rhombohedral calcium tin oxide (CaSnO3) in R-3, no. 148, +1.5% shear, axes [0001] and [1-100] by PBEsol -> E_strain 0.539 meV atom⁻¹, shear stress component 0.838 GPa
monoclinic bismuth tetroxide (BiO2) in C2/c, no. 15, (001) biaxial strain, ε∥ = +3%, ε⊥ = 0 by r2SCAN -> E_strain 15.43 meV atom⁻¹, average of the two in-plane principal stresses (tension taken as positive) 5.716 GPa
orthorhombic In7Pb5 in Pmm2, no. 25, under biaxial strain of +1.5% in the (001) plane by r2SCAN+SOC (remark: doubtful) -> E_strain 1.689 meV atom⁻¹
hexagonal tin monocarbide (SnC) in P6_3mc, no. 186, under uniaxial strain of +0.8% in the [11-20] direction by SevenNet-0 (machine-learned potential) -> E_strain 0.660 meV atom⁻¹, axial stress under uniaxial loading (tensile positive) 1.604 GPa
tetragonal HfTiGe2O8 in I-4, no. 82, under biaxial strain of +0.8% in the (001) plane by PET-MAD-S 1.6 (machine-learned potential) -> E_strain 1.949 meV atom⁻¹, average of the two in-plane principal stresses (tension taken as positive) 3.899 GPa
LaRhNiSnSb in P4/nmm, -3% biaxial strain in the (100) plane by PET-OMat-S (machine-learned potential) -> E_strain 21.59 meV atom⁻¹, average of the two in-plane principal stresses (tension taken as positive) -5.821 GPa
monoclinic In4SiS4 in Cc, no. 9, under uniaxial strain of +1% in the [010] direction by SevenNet-l3i5 (machine-learned potential) -> E_strain 0.093 meV atom⁻¹, axial stress under uniaxial loading (tensile positive) 0.104 GPa
tetragonal Hf5TaAg2 in P-4m2, no. 115, under uniaxial strain of +2.4% in the [001] direction by PET-MAD-S 1.6 (machine-learned potential) -> E_strain 6.909 meV atom⁻¹, axial stress under uniaxial loading (tensile positive) 4.634 GPa
orthorhombic ordered InP0.2As0.8 in Imm2, no. 44, (100) biaxial strain, ε∥ = +2.25%, ε⊥ = 0 by GFN1-xTB (tight binding) -> E_strain 10.30 meV atom⁻¹, average of the two in-plane principal stresses (tension taken as positive) 2.513 GPa
BaTi2AlO6 in Cm, -2% uniaxial strain along [001] by MACE-MPA-0 (machine-learned potential) -> E_strain 3.918 meV atom⁻¹, axial stress under uniaxial loading (tensile positive) -5.544 GPa
hexagonal LaLi3Al2 in P6/mmm, no. 191, ε = +1% along [11-20], all other strain components zero by MACE-MPA-0 (machine-learned potential) -> E_strain 0.272 meV atom⁻¹, axial stress under uniaxial loading (tensile positive) 0.411 GPa
rhombohedral In5N2As2Sb in R3m, no. 160, under uniaxial strain of -2% in the [0001] direction by PBEsol -> E_strain 3.148 meV atom⁻¹, axial stress under uniaxial loading (tensile positive) -2.119 GPa
rhombohedral Sn5S2SeTe2 in R-3m, no. 166, under biaxial strain of +0.8% in the (0001) plane by PBEsol -> E_strain 0.801 meV atom⁻¹, average of the two in-plane principal stresses (tension taken as positive) 0.611 GPa
chalcopyrite silver indium ditelluride, (100) biaxial strain, ε∥ = +1%, ε⊥ = 0 by r2SCAN -> E_strain 1.809 meV atom⁻¹, average of the two in-plane principal stresses (tension taken as positive) 0.860 GPa
cubic ZrPt7 in Fm-3m, no. 225, under uniaxial strain of -1.5% in the [111] direction by MACE-MPA-0 (machine-learned potential) -> E_strain 2.723 meV atom⁻¹, axial stress under uniaxial loading (tensile positive) -3.570 GPa
tetragonal InAu2Sb in P4/mmm, no. 123, under uniaxial strain of -0.5% in the [100] direction by LDA (remark: doubtful: the k-mesh, or the interpolation on it, may be too coarse) -> E_strain 0.057 meV atom⁻¹, axial stress under uniaxial loading (tensile positive) -0.050 GPa
tetragonal Mn4CoAl5 in P4/mmm, no. 123, under biaxial strain of +1% in the (001) plane by PET-OMat-S (machine-learned potential) -> E_strain 1.831 meV atom⁻¹, average of the two in-plane principal stresses (tension taken as positive) 2.285 GPa
kawazulite (Bi2Te2Se), under uniaxial strain of +1.5% in the [11-20] direction by rVV10 -> E_strain 1.160 meV atom⁻¹, axial stress under uniaxial loading (tensile positive) 0.716 GPa
rhombohedral Sb2Se2Te in R3m, no. 160, +3.6% shear, axes [11-20] and [0001] by PBEsol+D3(BJ) -> E_strain 5.456 meV atom⁻¹, shear stress component 1.742 GPa
monoclinic TaSn2PtS8 in P2/m, no. 10, under biaxial strain of +1% in the (001) plane by rev-vdW-DF2 -> E_strain 1.936 meV atom⁻¹, average of the two in-plane principal stresses (tension taken as positive) 1.449 GPa
orthorhombic-I ZrO2 in Pbca, +0.8% biaxial strain in the (001) plane by rigid-ion Morse (force field) -> E_strain 2.322 meV atom⁻¹, average of the two in-plane principal stresses (tension taken as positive) 4.075 GPa
monoclinic Ba4Ca2SnGeTe8 in C2/m, no. 12, +4.5% shear, axes [001] and [010] by PBEsol -> E_strain 9.401 meV atom⁻¹, shear stress component 1.881 GPa
β-mercuric sulfide, ε = -3.6% along [111], all other strain components zero by PBEsol -> E_strain 9.801 meV atom⁻¹, axial stress under uniaxial loading (tensile positive) -3.352 GPa
orthorhombic Ga4AlAs2Sb3 in Imm2, no. 44, under biaxial strain of +2% in the (100) plane by r2SCAN -> E_strain 8.371 meV atom⁻¹, average of the two in-plane principal stresses (tension taken as positive) 2.538 GPa
orthorhombic Mg5Zn in Amm2, no. 38, under biaxial strain of +2% in the (100) plane by PET-OMAD-S (machine-learned potential) -> E_strain 3.773 meV atom⁻¹, average of the two in-plane principal stresses (tension taken as positive) 1.404 GPa
monoclinic ordered CdSe0.75Te0.25 in Cm, no. 8, under biaxial strain of -1.2% in the (100) plane by PBEsol -> E_strain 2.422 meV atom⁻¹, average of the two in-plane principal stresses (tension taken as positive) -0.969 GPa
Lu6O3N2 in C2/m, +1.5% biaxial strain in the (100) plane, other dimensions held by r2SCAN (remark: doubtful) -> E_strain 7.173 meV atom⁻¹
TaNiGa in Cmcm, -2% biaxial strain in the (010) plane by MACE-MPA-0 (machine-learned potential) -> E_strain 6.554 meV atom⁻¹, average of the two in-plane principal stresses (tension taken as positive) -3.790 GPa
triclinic In2GaBNP3 in P1, no. 1, under biaxial strain of -2% in the (010) plane by SevenNet-0+D3(BJ) (machine-learned potential) -> E_strain 4.948 meV atom⁻¹, average of the two in-plane principal stresses (tension taken as positive) -2.228 GPa
tetragonal Sc3Rh2Pt in P4/mmm, no. 123, under biaxial strain of -1% in the (001) plane by PET-OMAD-S (machine-learned potential) -> E_strain 0.879 meV atom⁻¹, average of the two in-plane principal stresses (tension taken as positive) -0.885 GPa
Ag2O3 in Fdd2, +1.12% shear strain between [010] and [001] by r2SCAN -> E_strain 0.265 meV atom⁻¹, shear stress component 0.604 GPa
orthorhombic Sr2Ca2SiGe in Imma, no. 74, under biaxial strain of -3% in the (001) plane by CHGNet 0.3.0+D3(BJ) (machine-learned potential) (remark: doubtful: it relaxed to a cell whose proportions differ from the given one's by over 8%) -> E_strain 7.135 meV atom⁻¹, average of the two in-plane principal stresses (tension taken as positive) -1.301 GPa